1. the Ir2Si-terminated MnP-type IrSi(101) / 7.3 F atoms per nm² / Ir2Si-terminated MnP-type IrSi(101) junction, listed from the bottom up, close-packed rows parallel, the two leads twinned: PBEsol + SOC + Landauer transport (remark: the same calculation in r2SCAN missed its lab check on sharp joins of pure metals; an idealized interface; may not be converged; a lower structure may exist) specific resistance 8.70 fΩ m², mean electron reflection probability 68.4 %, Landauer conductance per area 0.07868 ×10¹⁵ S/m²